When B2 N3 Sc1 [C2/m] is calculated with rVV10, the ⟨d⟩ from the Sc site to its 3 NNs is 2.199 Å.
We ran PBE+D3(BJ) on Sc2Sb2Se3Te3 [Cm] and found that its ⟨d⟩ from the Sc site to its 3 NNs is 2.770 Å.